We ran r2SCAN meta-GGA on Ta₂Ti₃Ge₃ (space group P6₃/mcm, hexagonal) and found that its Ti 3d contribution to N(E_F) in states per eV per Ti atom is 1.12, its Ta 5d contribution to N(E_F) in states per eV per Ta atom is 0.69, its Ge 4s contribution to N(E_F) in states per eV per Ge atom is 0.012 and its Ge 4p contribution to N(E_F) in states per eV per Ge atom is 0.062. When IrMgBi₂O₆ (space group P2₁/c, monoclinic) is calculated with r2SCAN meta-GGA, the Bi 6s contribution to N(E_F) in states per eV per Bi atom is 0.009, the Bi 6p contribution to N(E_F) in states per eV per Bi atom is 0.028, the Ir 5d contribution to N(E_F) in states per eV per Ir atom is 0.56 and the O 2p contribution to N(E_F) in states per eV per O atom is 0.057. When AuPtLa₂ (space group Pmc2₁, orthorhombic) is calculated with r2SCAN meta-GGA, the La 5d contribution to N(E_F) in states per eV per La atom is 1.09, the La 4f contribution to N(E_F) in states per eV per La atom is 0.11, the Pt 5d contribution to N(E_F) in states per eV per Pt atom is 0.13 and the Au 5d contribution to N(E_F) in states per eV per Au atom is 0.055. We ran r2SCAN meta-GGA on Ga₂InY₆ (space group Immm, orthorhombic) and found that its Y 4d contribution to N(E_F) in states per eV per Y atom is 0.61, its In 5s contribution to N(E_F) in states per eV per In atom is 0.012, its In 5p contribution to N(E_F) in states per eV per In atom is 0.093, its Ga 4s contribution to N(E_F) in states per eV per Ga atom is 0.009 and its Ga 4p contribution to N(E_F) in states per eV per Ga atom is 0.18.